First-principles data

r2SCAN+rVV10 with HSE06 band edges predicts that a cubic TiRu(100) contact to cubic InSb(100) (remark: this method failed a lab check: a barrier's change between two metals on one substrate) has an n-type Schottky barrier height of -0.01 eV and a p-type Schottky barrier height of 0.09 eV.
r2SCAN+rVV10 predicts that Cmc21 Si2N2O(110) on P21/c La2SiO5(010) has a work of separation W_sep of 1.73 J/m², a shortest interatomic distance across the interface of 1.62 Å and an interfacial dipole shift of 1.26 eV.
r2SCAN+rVV10 gives cubic MnO(100) covered by bcc Nb(110) (remark: this method failed a lab check: work of separation) a work of separation W_sep of 1.82 J/m².
r2SCAN gives Sn3W on amorphous SiO2 (remark: a learned potential made the glass) a Φm,eff of 4.232 eV, a separated-electrode WF of 4.267 eV and a work per unit area to separate the interface without relaxation of 0.035 J/m².